First-principles data

Within PET-OMAD-S (machine-learned potential), trigonal ordered InP0.5Sb0.5 [P3m1, trigonal] is found to have a ΔHf of -0.08 eV per atom. Within PET-OMAD-S (machine-learned potential), orthorhombic Al3PAsSb [Imm2, orthorhombic] is found to have a ΔHf of -0.33 eV per atom. Within PET-OMAD-S (machine-learned potential), orthorhombic VWC [Pmn2_1, orthorhombic] is found to have a ΔHf of -0.36 eV per atom. tetragonal NiIn2 [I4/mcm, tetragonal] was studied in MACE-MPA-0 (machine-learned potential), where its ΔHf equals -0.14 eV per atom. ZrTiC [R3m] was studied in SevenNet-l3i5 (machine-learned potential), where its ΔHf equals -0.66 eV per atom. Within LDA, tetragonal BaPbW2O8 [I-4, tetragonal] is found to have a ΔHf of -2.59 eV per atom. tetragonal CdCu2S2 [I4/mmm, tetragonal] was studied in PET-OMat-S (machine-learned potential), where its ΔHf equals -0.12 eV per atom. Within PET-OMAD-S (machine-learned potential), orthorhombic TaMo3 [Cmmm, orthorhombic] is found to have a ΔHf of -0.05 eV per atom.